Calculated properties

a-In-Ga-Zn-O (In:Ga:Zn = 1:4:1) containing an O_i defect (site-averaged) was studied in HISS + transition-state theory with r2SCAN prefactors (remark: a learned potential made the glass; not checked against measurements; it may sooner change its charge at most sites; a lower hop is often missed), where its log10 Γ for the lowest-barrier hop of the O–O bond onto a different pair of O, Γ in s⁻¹, q = 0, 100 °C equals -10.1, its log10 Γ for the lowest-barrier hop of the O–O bond onto a different pair of O, Γ in s⁻¹, q = 0, 250 °C equals -3.4 and its log10 Γ for the lowest-barrier hop of the O–O bond onto a different pair of O, Γ in s⁻¹, q = 0, 400 °C equals 0.2.